Simulation summary

With DFT-r2SCAN, we obtain for B2O3 [R-3c] a mass per unit volume of 2.27 g/cm³, an energy relative to the most stable decomposition products of 38 meV atom⁻¹ and a cohesive energy of 6.69 eV atom⁻¹. Experiment gives B2O3 (amorphous) a density of 1812 kg/m³ (298 K). Experiment gives B2O3 (phase not stated) a cohesive energy of 6.18 eV per atom. Calculations on ErMo3 [R-3m] with DFT-r2SCAN yield a mass per unit volume of 9.94 g/cm³, an energy relative to the most stable decomposition products of 176 meV atom⁻¹ and a total density of states (TDOS) at E_F of 0.90 per eV per atom. Calculations on the chromium ruthenium antimonide Cr2RuSb6 [I4/mmm] with r2SCAN+rVV10 yield a mass per unit volume of 7.47 g/cm³, an energy relative to the most stable decomposition products of 240 meV atom⁻¹, a cohesive energy of 3.36 eV atom⁻¹ and a total density of states (TDOS) at E_F of 0.41 per eV per atom. With DFT-r2SCAN, we obtain for BaRh2SiS6 [P2_1/c] a mass per unit volume of 4.21 g/cm³, an energy relative to the most stable decomposition products of 61 meV atom⁻¹ and a cohesive energy of 4.57 eV atom⁻¹. With DFT-r2SCAN, we obtain for the Nb-V-Mn compound NbV3Mn6 [P4/mmm] a mass per unit volume of 6.72 g/cm³, an energy relative to the most stable decomposition products of 16 meV atom⁻¹, a cohesive energy of 4.11 eV atom⁻¹ and a total density of states (TDOS) at E_F of 0.41 per eV per atom. Calculations on the aluminum molybdenum nitride AlMo2N5 [P-1] with DFT-r2SCAN yield a mass per unit volume of 4.39 g/cm³, an energy relative to the most stable decomposition products of 144 meV atom⁻¹, a cohesive energy of 5.44 eV atom⁻¹ and a total density of states (TDOS) at E_F of 0.16 per eV per atom. With r2SCAN+U, we obtain for the barium nickel palladium oxide Ba2NiPdO5 [P-1] a mass per unit volume of 6.21 g/cm³ and an energy relative to the most stable decomposition products of 56 meV atom⁻¹. With r2SCAN+rVV10, we obtain for the iridium platinum phosphide Ir3Pt2P2 [Cmcm] a mass per unit volume of 16.84 g/cm³, an energy relative to the most stable decomposition products of 3 meV atom⁻¹, a cohesive energy of 6.43 eV atom⁻¹ and a total density of states (TDOS) at E_F of 0.28 per eV per atom. With DFT-r2SCAN, we obtain for the Co-Pd-Zn compound Co2Pd2Zn9 [I-43m] a mass per unit volume of 8.39 g/cm³, an energy relative to the most stable decomposition products of 107 meV atom⁻¹, a cohesive energy of 2.53 eV atom⁻¹ and a total density of states (TDOS) at E_F of 0.39 per eV per atom. With DFT-r2SCAN, we obtain for the indium silicide In7Si [P2_1/m] a mass per unit volume of 6.57 g/cm³, a cohesive energy of 2.68 eV atom⁻¹ and a total density of states (TDOS) at E_F of 0.34 per eV per atom. Calculations on the yttrium bismuth cobalt oxide YBiCoO6 [P-1] with r2SCAN+U+rVV10 yield a mass per unit volume of 6.57 g/cm³ and an energy relative to the most stable decomposition products of 83 meV atom⁻¹. With DFT-r2SCAN, we obtain for Sr2TeO5 [Pna21] a mass per unit volume of 5.68 g/cm³, an energy relative to the most stable decomposition products of 8 meV atom⁻¹ and a cohesive energy of 4.83 eV atom⁻¹. With DFT-r2SCAN, we obtain for the nickel aluminum zirconium nitride Ni2AlZr2N5 [P1] a mass per unit volume of 6.01 g/cm³, an energy relative to the most stable decomposition products of 140 meV atom⁻¹ and a cohesive energy of 5.85 eV atom⁻¹. Calculations on LiTlCd2FeS4 [P3m1] with DFT-r2SCAN yield a mass per unit volume of 4.98 g/cm³ and a cohesive energy of 3.20 eV atom⁻¹. Calculations on the Nb-V-Mn compound NbV2Mn6 [I4/mmm] with DFT-r2SCAN yield a mass per unit volume of 6.69 g/cm³, an energy relative to the most stable decomposition products of 27 meV atom⁻¹, a cohesive energy of 4.00 eV atom⁻¹ and a total density of states (TDOS) at E_F of 0.52 per eV per atom. With r2SCAN+rVV10, we obtain for YCuAlP [R3m] a mass per unit volume of 4.32 g/cm³, an energy relative to the most stable decomposition products of 412 meV atom⁻¹, a cohesive energy of 4.59 eV atom⁻¹ and a total density of states (TDOS) at E_F of 0.56 per eV per atom. With r2SCAN+U, we obtain for the lanthanum copper oxide LaCu7O12 [Im-3] a mass per unit volume of 6.62 g/cm³ and an energy relative to the most stable decomposition products of 83 meV atom⁻¹. Calculations on Ti2NbMo [F-43m] with DFT-r2SCAN yield a mass per unit volume of 7.00 g/cm³, a cohesive energy of 5.39 eV atom⁻¹ and a total density of states (TDOS) at E_F of 1.017 per eV per atom. With r2SCAN+rVV10, we obtain for the calcium mercury arsenide CaHg2As2 [P-3m1] a mass per unit volume of 8.12 g/cm³, an energy relative to the most stable decomposition products of 66 meV atom⁻¹, a cohesive energy of 2.43 eV atom⁻¹ and a total density of states (TDOS) at E_F of 0.02 per eV per atom. Calculations on the magnesium gallium titanium oxide MgGa2TiO6 [P6_3mc] with DFT-r2SCAN yield a mass per unit volume of 4.85 g/cm³, an energy relative to the most stable decomposition products of -3 meV atom⁻¹ and a cohesive energy of 5.59 eV atom⁻¹. With r2SCAN+rVV10, we obtain for the zinc beryllium telluride ZnBeTe2 [P4/nmm] a mass per unit volume of 5.61 g/cm³, an energy relative to the most stable decomposition products of 234 meV atom⁻¹, a cohesive energy of 2.91 eV atom⁻¹ and a total density of states (TDOS) at E_F of 0.20 per eV per atom. With DFT-r2SCAN, we obtain for Li2AuSiO4 [C2/c] a mass per unit volume of 5.59 g/cm³, an energy relative to the most stable decomposition products of 99 meV atom⁻¹ and a cohesive energy of 4.81 eV atom⁻¹. With r2SCAN+rVV10, we obtain for the yttrium scandium zirconium phosphide Y2Sc2ZrP3 [P-1] a mass per unit volume of 4.18 g/cm³, an energy relative to the most stable decomposition products of 90 meV atom⁻¹, a cohesive energy of 5.53 eV atom⁻¹ and a total density of states (TDOS) at E_F of 0.37 per eV per atom. Calculations on Mg4Si2O7(OH)2·H2O [Cm] with r2SCAN+rVV10 yield a mass per unit volume of 2.32 g/cm³, an energy relative to the most stable decomposition products of 74 meV atom⁻¹ and a cohesive energy of 5.19 eV atom⁻¹.